At the SevenNet-l3i5 (machine-learned potential) level, Ni8B3C in P422, no. 89 shows a volume per atom of 8.7 Å^3/atom.